First-principles data

| Crystal | Symmetry | Method | max. atomic spin moment ms [μ_B] |
|---|---|---|---|
| VPb2I6 | C2/m, no. 12 | HSE06 hybrid DFT | 2.691 |